Calculated properties

Crystal; System; Method; Remark; Transition level above valence band of 4H-SiC (0/-1) [eV]
Ti on Si's site near the interface of nitrided SiO2 on the polar faces of 4H-SiC; 3.1 Å deep on the 4H-SiC side of interface 1, nitrided SiO2/Si-face 4H-SiC(0001); HSE; one site in one model; 2.72